{"formula": "ε-cobalt monosilicide", "case": "Pd on the Co site", "xc": "RPBE", "remark": "not checked against measurements", "relaxation volume [Å³]": 6.4, "slope of the formation energy with tensile biaxial strain in the (001) plane [meV/%]": -100, "slope of the formation energy with tensile strain under uniaxial stress along [100] [meV/%]": -36}
{"formula": "body-centered cubic tantalum metal", "case": "vacancy–Al complex (V_Ta–Al_Ta), in the lowest form on its migration path", "xc": "DFT-r2SCAN", "remark": "a rival form or path lies close; the same calculation in PBEsol missed its lab check", "relaxation volume [Å³]": -10.9}
{"formula": "baddeleyite (zirconium oxide)", "case": "In on the Zr site, in its lowest form at each charge", "xc": "DFT-r2SCAN", "remark": "not checked against measurements", "relaxation volume (charge -1, Fermi level at the valence band top) [Å³]": 3.5, "relaxation volume (charge -1, Fermi level at the conduction band bottom) [Å³]": 3.4, "slope of the formation energy with tensile biaxial strain in the (001) plane (charge -1, Fermi level at the valence band top) [meV/%]": -62, "slope of the formation energy with tensile strain under uniaxial stress along [100] (charge -1, Fermi level at the valence band top) [meV/%]": -49}
{"formula": "diamond cubic Si", "sg": "Fd-3m", "case": "interstitial Sn, in the lowest form on its migration path", "xc": "DFT-HSE06", "remark": "the same calculation in r2SCAN missed its lab check", "relaxation volume (charge +2, Fermi level at the valence band top) [Å³]": 23.7, "relaxation volume (charge +2, Fermi level at the conduction band bottom) [Å³]": 18.0}
{"formula": "CsCl-type ruthenium aluminide", "case": "Ir on the Ru site", "xc": "DFT-PBEsol", "remark": "not checked against measurements", "relaxation volume [Å³]": 0.1, "slope of the formation energy with tensile biaxial strain in the (001) plane [meV/%]": -2, "slope of the formation energy with tensile strain under uniaxial stress along [100] [meV/%]": -1}
{"formula": "monoclinic gallia", "case": "Li–F complex (Li_Ga–F_O), in its lowest form at each charge", "xc": "DFT-HSE06", "remark": "not checked against measurements", "relaxation volume (charge -1, Fermi level at the valence band top) [Å³]": 0.6, "relaxation volume (charge -1, Fermi level at the conduction band bottom) [Å³]": -6.8, "slope of the formation energy with tensile biaxial strain in the (001) plane (charge -1, Fermi level at the valence band top) [meV/%]": -4, "slope of the formation energy with tensile strain under uniaxial stress along [100] (charge -1, Fermi level at the valence band top) [meV/%]": 3}
{"formula": "monoclinic hafnium dioxide", "sg": "P2₁/c", "case": "Si–N complex (Si_Hf–N_O), in its lowest form at each charge", "xc": "DFT-r2SCAN", "remark": "not checked against measurements", "relaxation volume (charge +3, Fermi level at the valence band top) [Å³]": -2.9, "relaxation volume (charge +3, Fermi level at the conduction band bottom) [Å³]": -0.3, "slope of the formation energy with tensile biaxial strain in the (001) plane (charge +3, Fermi level at the valence band top) [meV/%]": -43, "slope of the formation energy with tensile strain under uniaxial stress along [100] (charge +3, Fermi level at the valence band top) [meV/%]": 6}
{"formula": "ordered Hf₀.₅Zr₀.₅O₂", "sg": "Pc", "case": "N–F complex (N_O–F_O), an ordered alloy, in its lowest form at each charge", "xc": "DFT-HSE06", "remark": "not checked against measurements", "relaxation volume (charge -1, Fermi level at the valence band top) [Å³]": 4.9, "relaxation volume (charge -1, Fermi level at the conduction band bottom) [Å³]": 3.2}